Computed values

| Crystal | System | Method | Remark | Bond length Ge-Si [Å] | Shortest bond length Ge-Ge [Å] | Longest bond length Ge-Ge [Å] | Bond length Ge-C (to the adsorbate) [Å] |
|---|---|---|---|---|---|---|---|
| clean Si₀.₅Ge₀.₅(100)-p(2×2) with buckled dimers | surface Ge atom (bonded to Si and 2 Ge, and to C of the adsorbate; 0.5 Å below the adsorbate-free surface's top heavy atom) beside intact adsorbed C2H4, at a coverage of 0.82/nm² | r2SCAN+rVV10 | one random arrangement of the alloy | 2.41 | 2.44 | 2.45 | 2.02 |